Computed values

r2SCAN gives D019 CrCo3 a nearest neighbours (Co–Co) of 2.43 Å and a nearest neighbours (Cr–Co) of 2.51 Å.
r2SCAN+U gives the barium copper palladium oxide BaCu3Pd4O12 (Im-3) a field gradient Vzz (Ba) of 0.00 ×10²¹ V/m², a field gradient Vzz (Cu) of -9.40 ×10²¹ V/m², a field gradient's asymmetry (Cu) of 0.02, a quadrupole coupling size (Cu) of 50.0 MHz, a highest NQR line (Cu) of 25.0 MHz and a field gradient Vzz (O) of -16.7 ×10²¹ V/m².
r2SCAN predicts that the manganese iron germanide MnFeGe (Pnma) has an electrons per atom (filled shells, Mn 3d) of 5.8, a band centre from the Fermi level (filled shells, Mn 3d) of -2.56 eV, an electrons per atom (filled shells, Fe 3d) of 6.8, a band centre from the Fermi level (filled shells, Fe 3d) of -2.49 eV, an electrons per atom (filled shells, Ge 4s) of 1.5 and a band centre from the Fermi level (filled shells, Ge 4s) of -9.77 eV.
r2SCAN+rVV10 predicts that La2SbSe5 (Pbam) has an interband ε2 (3 eV) of 9.6 and an interband ε2 (5 eV) of 11.
r2SCAN gives Sc8IrAg2 (C2/m) a net spin moment (with spin-orbit coupling) of 0.85 μB per formula unit.
r2SCAN gives the potassium zinc palladium fluoride K4Zn3PdF12 (Im-3m) a distance to the next valence band of its spin of 0.03 eV.
r2SCAN predicts that intermetallic SrCa8Ir2 (C2/m) has an elastic constant (C11) of 27.9 GPa, an elastic constant (C12) of 18.0 GPa, an elastic constant (C13) of 12.5 GPa, an elastic constant (C22) of 46.9 GPa, an elastic constant (C23) of 21.1 GPa and an elastic constant (C33) of 25.2 GPa.
r2SCAN+rVV10 gives the francium magnesium sulfide Fr2Mg3S4 (Ibam) a mean Bader basin volume (Fr) of 40.2 Å³, a mean Bader basin volume (Mg) of 6.3 Å³ and a mean Bader basin volume (S) of 39.0 Å³.
r2SCAN+rVV10 gives scandium sesquichloride (C2/m) a mean electron mass of 2.90 electron masses.
r2SCAN predicts that intermetallic Ba6Mg5Zn (Cmmm) has an electrons per atom (filled shells, Ba 5p) of 6.0, a band centre from the Fermi level (filled shells, Ba 5p) of -14.23 eV, an electrons per atom (filled shells, Zn 3d) of 10 and a band centre from the Fermi level (filled shells, Zn 3d) of -7.15 eV.
r2SCAN+rVV10 predicts that InSnICl2 (P1) has a mean Bader charge (In) of 0.74 e, a mean Bader charge (Sn) of 1.18 e, a mean Bader charge (I) of -0.49 e and a mean Bader charge (Cl) of -0.71 e.
r2SCAN+rVV10 gives ordered SrTe0.5Se0.5 (R3m) a mean electron mass of 0.55 electron masses.